Calculated properties

LiB₂₄N₂₄ (P2/m); r2SCAN+D4; theoretical band gap: 0.00 eV